{"formula": "BaBe2(BO3)F3", "sg": "P63", "xc": "r²SCAN", "mean Bader charge (Ba) [e]": 1.74, "mean Bader charge (Be) [e]": 1.77, "mean Bader charge (B) [e]": 2.43, "mean Bader charge (O) [e]": -1.69, "mean Bader charge (F) [e]": -0.88}
{"formula": "IrPtZnGa", "sg": "F-43m, no. 216", "xc": "r²SCAN", "electrons per atom (filled shells, Ga 4s)": 1.2, "band centre from the Fermi level (filled shells, Ga 4s) [eV]": -8.54, "electrons per atom (filled shells, Ga 4p)": 2.5, "band centre from the Fermi level (filled shells, Ga 4p) [eV]": -5.31}
{"formula": "CoPTe", "sg": "Pca21, no. 29", "xc": "HSE", "calculated band gap [eV]": 1.07}
{"formula": "NH4MnCl3", "sg": "P21/c", "xc": "r2SCAN+U+rVV10", "energy of formation [eV per atom]": -1.00}